DFT results

| Compound | Space group | System | Functional | r2SCAN+U BTE mode-averaged phonon linewidth normalized by frequency at 100 K [%] | Wave-like tunneling fraction of the lattice thermal conductivity at 100 K from the Boltzmann transport equation with r2SCAN+U [%] |
|---|---|---|---|---|---|
| K2CoV2O7 | P-421m | temperature: 100 | Boltzmann equation in r2SCAN+U | 1.80 | 8.33 |